Calculations on an Al-site vacancy (VAl) in theta-Al2O3 (charge -1, spin 1, on the Al site with 4 O at a mean 1.77 Å, about C2h symmetry, nucleus: Al with 4 O at 1.75 to 1.80 Å, 3.12 Å from the atom with the most spin, mean of 4 alike) with DD-PBE0 on HSE06 geometries yield a quadrupole coupling eQVzz/h of ²⁷Al of 5.88 MHz and a net spin on the atom (in its Voronoi cell) of -0.001 electrons.

With r²SCAN on HSE06 geometries, we obtain for a N-site vacancy (VN) in AlN (charge +2, spin 1/2, about C3v symmetry, nucleus: Al with 3 N at 1.82 Å, 3.66 Å from the atom with the most spin) a quadrupole coupling eQVzz/h of ²⁷Al of 27.1 MHz and a net spin on the atom (in its Voronoi cell) of 0.069 electrons.